Calculations on BaTiSn2O6 (P4mm) with MACE-MPA-0 (machine-learned potential) (remark: doubtful: it relaxed to a cell whose proportions differ from the given one's by over 8%) yield an average volume per atom of 14.4 Å³/atom.
Calculations on SiSeS (P4/mbm) with DFT-HSE06 yield an average volume per atom of 19.3 Å³/atom.